DFT-r2SCAN predicts that Sc3Ni2Zn in P4/mmm (+2.4% (100) biaxial strain) has a volume per atom of 17.0 Å³/atom. DFT-PBEsol gives Sc2SnAs in R-3m a mean density of states in a window of roughly ±0.2 eV centred on E_F of 0.371 states/eV per atom, a Fermi velocity averaged over the Fermi surface of 5.073 10⁵ m/s, an arithmetic mean of the Voigt and Reuss shear moduli of 37.78 GPa, a modulus of elasticity (Hill average) of 97.42 GPa, a single-crystal elastic constant C11 of 122.0 GPa and a single-crystal elastic constant C12 of 43.74 GPa. DFT (LDA) gives Zr2AlN in C2/m a mean density of states in a window of roughly ±0.4 eV centred on E_F of 0.372 states/eV per atom. HSE06+D3 gives AsSeCl in P3m1 (+3% (0001) biaxial strain) a lattice constant a of 3.806 Å, a cell parameter along the c axis of 6.030 Å, a density of 4.156 g/cm³, a nearest-neighbor distance averaged over all atoms of 2.639 Å, a shortest Se–neighbor distance in the first coordination shell of 2.601 Å and a longest Se bond length in the first coordination shell of 2.601 Å. DFT-r2SCAN predicts that beta-Sn ([100] axis strained uniaxially by +1.5%) has a softest optical mode frequency at q = 0 (negative if unstable) of 46.49 cm^-1. DFT-PBEsol gives HfZr2N in C2 ([100] axis strained uniaxially by -1%) a volume per atom of 17.4 Å³/atom. DFT (LDA) gives AgSeF6 in Fm-3m (at the lattice parameters of AgTeF6) a computed bandgap energy of 0.00 eV. PET-MAD-S 1.6 (machine-learned potential) gives ZrNbSiC in P-6m2 (remark: without LO-TO splitting) an ω_max(Γ) of 582 cm^-1. DFT-r2SCAN predicts that CuAlGaO4 in Imma has a formation enthalpy of -2.07 eV per atom. DFT-HSE06 predicts that RbCdP in P-6m2 (at the lattice parameters of CsCdP) has a computed bandgap energy of 0.58 eV. DFT (LDA) predicts that Mg2Pt6B in Fm-3m has a formation enthalpy of -0.67 eV per atom. PET-OMat-S (machine-learned potential) gives MgCu2SiSe4 in I-42m a bulk modulus B_0 of 61 GPa.